DFT results

## MnPtSb(111) (space group F-43m, cubic)
DFT (r2SCAN) results
specific surface energy: 1.11 J m-2

## wolframite-type InVO4 (space group P2/c), (111) surface
r2SCAN+rVV10 results
specific surface energy: 1.07 J m-2

## Tl2HfO3(102) (space group Pnma, orthorhombic)
DFT (r2SCAN) results
specific surface energy: 0.28 J m-2

## Hf2AlN MAX phase(10-11)
r2SCAN+rVV10 results
specific surface energy: 2.11 J m-2